DFT results

At the rev-vdW-DF2 level, the sulfur atom adsorbed on the (10-11) surface of ruthenium (S coverage 1.5 atoms/nm², lowest-energy site) shows a maximal displacement magnitude among host atoms of 0.08 Å and an energy cost of distorting the host lattice of 0.13 eV. According to rev-vdW-DF2, atomic N on the Si/Ti-terminated C54-TiSi2(131) surface (axes a < b < c, the most weakly bound atom of an adsorbed layer of 5.4 N atoms/nm² (4 per cell), with the others left on the surface, most stable site) has a largest shift in a host atom's position caused by all nitrogen atoms in the cell of 0.38 Å and a lattice distortion energy of the host per cell, induced by all N atoms together of 1.11 eV. According to rev-vdW-DF2, N at a subsurface interstitial site of Si-terminated NbSi2(10-12) (N in its lowest-energy position at depths up to 2.15 Å, 1.0 atoms nm⁻²) has a maximal displacement magnitude among host atoms of 0.72 Å and an energy cost of distorting the host lattice of 0.98 eV. According to rev-vdW-DF2, Co/Si-terminated CoSi2(110) with H in a subsurface interstitial position (weakest-bound H at 9.9 atoms/nm² (8/cell), most stable subsurface site at depth ≤ 2.15 Å, others still adsorbed) has a largest shift in a host atom's position caused by all hydrogen atoms in the cell of 0.70 Å and a lattice distortion energy of the host per cell, induced by all H atoms together of 0.91 eV.